DFT results

The (110) face of zirconium titanium vanadium nitride (ZrTi2V2N5) [I4/mmm, tetragonal] (8.5 Å thick film) was studied in SG4 (remark: doubtful: it includes the strain energy of another functional's geometry), where its surface energy equals 1.3 J/m².

The (11-20) surface of Ta2CN [P-6m2] (8.9 Å film) was studied in BEEF-vdW (remark: doubtful: it includes the strain energy of another functional's geometry), where its surface energy equals 2.9 J/m².

Within r2SCAN+SOC, the (110) surface of BaCuSn [C2/m] (8.3 Å film) (remark: doubtful: it includes the strain energy of another functional's geometry) is found to have a surface energy of 0.8 J/m².

Within LDA, Cs2CuBrCl6(100) surface [I4/mmm, tetragonal] (3.7 Å thick film) (remark: doubtful: it includes the strain energy of another functional's geometry) is found to have a surface energy of 0.2 J/m².

The (110) face of MgHfIr2 intermetallic [Fm-3m, cubic] (6.7 Å thick film) was studied in r2SCAN, where its surface energy equals 2.2 J/m².

The (110) face of potassium gold carbide (KAuC2) [P4/mmm, tetragonal] (6.0 Å thick film) was studied in PBEsol, where its surface energy equals 0.1 J/m².

η-Ti3N2(11-20) surface (4.5 Å thick film) was studied in r2SCAN, where its surface energy equals 2.8 J/m².

Within r2SCAN, the (010) surface of NiCo2Se4 [C2/m] (3.5 Å film) (remark: doubtful: it includes the strain energy of another functional's geometry) is found to have a surface energy of 0.4 J/m².

The (11-20) face of Hf3Ti2In3 intermetallic [P63/mcm, hexagonal] (8.2 Å thick film) was studied in r2SCAN, where its surface energy equals 1.8 J/m².

Within r2SCAN+rVV10, the (11-20) surface of BaNiSn2 [R-3m] (6.5 Å film) is found to have a surface energy of 0.8 J/m².

The (010) face of Ta4Pd intermetallic [Fmmm, orthorhombic] (9.0 Å thick film) was studied in HSE06 (remark: doubtful: it includes the strain energy of another functional's geometry), where its surface energy equals 2.4 J/m².

Within SevenNet-0 (machine-learned potential), the (110) face of Ti3MoGa2 intermetallic [P4/mmm, tetragonal] (9.0 Å thick film) is found to have a surface energy of 1.5 J/m².

Within PET-OMAD-S+D3(BJ) (machine-learned potential), SrScAgSeTe2(110) surface [Cmcm, orthorhombic] (8.1 Å thick film) is found to have a surface energy of 0.9 J/m².

The (001) face of V4W5 intermetallic [C2/m, monoclinic] (19.5 Å thick film) was studied in HSE12s (remark: doubtful: it includes the strain energy of another functional's geometry), where its surface energy equals 3.9 J/m².

The (11-20) face of Ru3Ir intermetallic [P-6m2, hexagonal] (4.0 Å thick film) was studied in r2SCAN, where its surface energy equals 3.4 J/m².

Within GAM, Y6P5As(010) surface [C2/m, monoclinic] (6.0 Å thick film) (remark: doubtful: it includes the strain energy of another functional's geometry) is found to have a surface energy of 1.5 J/m².

Li2BaSiTe4(100) surface [I-42m, tetragonal] (15.0 Å thick film) was studied in r2SCAN+SOC (remark: doubtful: it includes the strain energy of another functional's geometry), where its surface energy equals 0.3 J/m².

Within HSE06, the (100) surface of Hf2Ge [I4/mcm] (9.8 Å film) (remark: doubtful: it includes the strain energy of another functional's geometry) is found to have a surface energy of 2.6 J/m².

CdHg4Se2Te3(11-20) surface [R3m, rhombohedral] (6.8 Å thick film) was studied in MACE-MPA-0 (machine-learned potential), where its surface energy equals 0.1 J/m².

Within MEAM (force field), the (11-20) face of Pd2Cu7 intermetallic [P-31m, trigonal] (9.0 Å thick film) is found to have a surface energy of 1.4 J/m².

Within LDA, the (110) surface of MgPt4Pd4 [I4/mmm] (11.8 Å film) (remark: doubtful: it includes the strain energy of another functional's geometry) is found to have a surface energy of 2.5 J/m².

Within r2SCAN, Ti3Pd3Ge2Si(10-10) surface [P-62m, hexagonal] (22.6 Å thick film) is found to have a surface energy of 2.1 J/m².

The (100) face of CoPd3Ni4 intermetallic [I4/mmm, tetragonal] (5.5 Å thick film) was studied in HISS (remark: doubtful: it includes the strain energy of another functional's geometry), where its surface energy equals 1.2 J/m².

Within PET-OMat-S (machine-learned potential), the (11-20) surface of Zr3NbC2N2 [P-6m2] (7.9 Å film) is found to have a surface energy of 2.5 J/m².

CuTeSe(001) surface [P213, cubic] (9.4 Å thick film) was studied in r2SCAN, where its surface energy equals 0.2 J/m².

The (100) face of Y4Sc3 intermetallic [I4/mmm, tetragonal] (8.5 Å thick film) was studied in HSE06 (remark: doubtful: it includes the strain energy of another functional's geometry), where its surface energy equals 1.0 J/m².

Within PBEsol, the (010) surface of orthorhombic-I HfO2 [Pbca] (15.0 Å film) is found to have a surface energy of 1.9 J/m².

The (001) surface of MnSbTe [P21/c] (8.9 Å film) was studied in PET-OMat-S (machine-learned potential), where its surface energy equals 0.5 J/m².

The (001) surface of Hf4VC5 [I4/mmm] (11.2 Å film) was studied in r2SCAN, where its surface energy equals 1.8 J/m².

Within EAM (force field), the (010) face of TiPt intermetallic [Pnma, orthorhombic] (8.9 Å thick film) is found to have a surface energy of 1.7 J/m².

The (100) surface of SrTaIr [P4/nmm] (9.0 Å film) was studied in PBEsol, where its surface energy equals 1.5 J/m².

The (10-10) surface of YCuPb [P63mc] (11.8 Å film) was studied in HSE03 (remark: doubtful: it includes the strain energy of another functional's geometry), where its surface energy equals 1.3 J/m².